Task: estimate the G0W0@ωB97X-D3(BJ)//ωB97X-D3(BJ) result for gaseous AlMePh (name: methyl(phenyl)aluminium) (remark: not checked against measurements).
Answer: binding energy of the occupied level numbered 13 from the HOMO, degenerate sets counted once 15.4 eV, binding energy of the occupied level numbered 14 from the HOMO, degenerate sets counted once 17.1 eV, binding energy of the occupied level numbered 15 from the HOMO, degenerate sets counted once 19.3 eV, binding energy of the occupied level numbered 16 from the HOMO, degenerate sets counted once 21.9 eV, binding energy of the occupied level numbered 17 from the HOMO, degenerate sets counted once 23.3 eV and binding energy of the occupied level numbered 18 from the HOMO, degenerate sets counted once 26.1 eV

Task: estimate the G0W0@ωB97X-D3(BJ)//ωB97X-D3(BJ) result for gaseous CuCl(PMe3) (name: chloro(trimethylphosphine)copper) (remark: not checked against measurements).
Answer: binding energy of the occupied level numbered 13 from the HOMO, degenerate sets counted once 22.2 eV, binding energy of the occupied level numbered 14 from the HOMO, degenerate sets counted once 23.5 eV and binding energy of the occupied level numbered 15 from the HOMO, degenerate sets counted once 25.4 eV

Task: estimate the G0W0@ωB97X-D3(BJ)//ωB97X-D3(BJ) result for gaseous BCl2(NiPr2) (name: dichloro(diisopropylamino)borane).
Answer: binding energy of the occupied level numbered 13 from the HOMO, degenerate sets counted once 15.2 eV, binding energy of the occupied level numbered 14 from the HOMO, degenerate sets counted once 15.8 eV, binding energy of the occupied level numbered 15 from the HOMO, degenerate sets counted once 16.6 eV, binding energy of the occupied level numbered 16 from the HOMO, degenerate sets counted once 17.2 eV and binding energy of the occupied level numbered 17 from the HOMO, degenerate sets counted once 19.4 eV

Q: What does G0W0@ωB97X-D3(BJ)//ωB97X-D3(BJ) give for gaseous Hf(NMe2)3(OiPr) (name: tris(dimethylamido)(isopropoxo)hafnium) (remark: not checked against measurements)?
A: The binding energy of the occupied level numbered 13 from the HOMO, degenerate sets counted once is 19.0 eV, the binding energy of the occupied level numbered 14 from the HOMO, degenerate sets counted once is 19.6 eV, the binding energy of the occupied level numbered 15 from the HOMO, degenerate sets counted once is 22.5 eV, the binding energy of the occupied level numbered 16 from the HOMO, degenerate sets counted once is 24.1 eV, the binding energy of the occupied level numbered 17 from the HOMO, degenerate sets counted once is 26.8 eV and the binding energy of the occupied level numbered 18 from the HOMO, degenerate sets counted once is 29.6 eV.